Calculated properties

Task: estimate the DFT-PBE result for Ni$_{2}$PrB$_{2}$C (I4/mmm).
Answer: total magnetic moment per atom 0.34 Bohr magnetons per atom